Simulation summary

r2SCAN meta-GGA run on Zn substituting for Ni at the Σ3 (112)[1-10] symmetric tilt grain boundary in CsCl-type NiAl, substituting on the most open Ni site, one solute atom per 0.80 nm² (remark: not checked against measurements) finished: segregation energy from substitutional solution in the NiAl bulk (negative when the solute is bound) = -0.08 eV